Q: What does GGA-PBEsol give for LuNbO4 (P-4m2) (at 16 GPa)?
A: The atomic volume is 10.3 Å3/atom.

Q: What does r²SCAN give for W₂MoCrN₄ (P3̄m1, #164) (remark: doubtful: it includes the strain energy of another functional's geometry)?
A: The E_f is -0.45 eV atom⁻¹.

Q: What does GGA-PBE give for NdFeSi (P4/nmm, #129) (biaxially strained by -4.5% in the (001) plane) (remark: doubtful)?
A: The lattice strain perpendicular to the (001) planes is 6.052 %.

Q: What does r²SCAN give for cadmium manganite (I4₁/a, #88) (remark: not the ground state)?
A: The density is 5.680 g/cc, the mean NN distance is 1.962 Å, the lattice constant a is 6.280 Å, the lattice constant c is 8.488 Å and the average distance from the Cd site to its 4 nearest neighbors is 2.176 Å.
Measurements on CdMn2O4 (I41/amd) find a density of 5520 kg/m³.

Task: estimate the r²SCAN result for YInN₂ (I4/mmm, #139) (remark: doubtful: it includes the strain energy of another functional's geometry).
Answer: E_f -0.93 eV atom⁻¹

Q: What does HSE03 give for Ba3Cd2As4 (C2/m) (remark: doubtful: the step to a band edge, which was taken from another method's bands, may not hold here)?
A: The calculated E_g is 0.00 eV.

Task: estimate the PBE+D3(BJ) result for AlTiO₃ (P3m1, #156).
Answer: lowest ω_opt(Γ) (< 0 if imaginary) 118.9 cm^-1

Task: estimate the GGA-PBE result for Ba2ZrTiO6 (Pmm2).
Answer: lattice constant a 4.148 Å, unit cell dimension b 8.197 Å, lattice constant c 4.229 Å, density 5.888 g/cc, mean NN distance 2.158 Å and shortest Ba–neighbor distance in the first coordination shell 2.844 Å